Simulation summary

crystal; space group; system; theory; remark; result
Pt3PdSe8; R-3m; sheet, 1 layer; HSE06+D3(BJ); -; calculated smallest direct gap 1.764 eV
tetragonal ScCaSe2; No. 129; neutral interstitial carbon (C_{i}), 32-atom cell; r²SCAN+SOC; -; density of states within about 0.4 eV of the Fermi level 0.308 states/eV per atom
BiSb5SeTe8; Cm; sheet, 1 layer; LDA; -; hole mass (harmonic mean over directions) 0.524 m_e
Sc9ZrAl2; P4/mmm; neutral Al-on-Sc antisite (site 3 of 4), 24-atom cell, from the pure elements; GGA-PBEsol; -; defect formation energy -0.50 eV
orthorhombic Nb2HfGe; No. 63; (001) surface, 8.1 Å film; PET-OMat-S (machine-learned potential); -; surface energy 2.11 J/m2
monoclinic Zn4HgSeTe4; No. 8; (010) surface, 6.4 Å film; HSE; -; electron affinity 3.40 eV
monoclinic SnMnSe4; No. 12; -; r²SCAN+rVV10; -; "density of states within about 0.2 eV of the Fermi level 0.144 states/eV per atom; spin polarisation near the Fermi level 33.38 %; largest spin moment on one atom 3.431 μB"
hexagonal Sc5Si3; No. 193; cadmium substitutional on scandium (CdSc) (15-fold site), 1 in 20; HSE; -; density of states within about 0.4 eV of the Fermi level 0.440 states/eV per atom
monoclinic TiZr6C7; No. 12; -; r²SCAN; -; "lattice constant a 5.716 Å; lattice constant b 3.300 Å; lattice constant c 18.90 Å"
tetragonal InSc3Y2N6; No. 99; cadmium substitutional on indium (CdIn), 1 in 4; TM; -; "calculated widest gap near the Fermi level 0.202 eV; calculated gap between filled and empty levels 0.000 eV"
tetragonal Al5NP4; No. 82; neutral missing aluminum atom (VAl) (next to 4 P), 30-atom cell, from the pure elements; LAK; doubtful: it includes the strain energy of another functional's geometry; defect formation energy 5.15 eV
BiSb3Te6; Pm; sheet, 2 layers; LDA; -; ionization energy 5.08 eV